{"formula": "VRuCoSi3", "sg": "No. 160", "case": "neutral vacant Ru site (Va_Ru), 24-atom cell", "xc": "HSE06 hybrid DFT", "density of states within about 0.4 eV of the Fermi energy [states/eV per atom]": 0.269}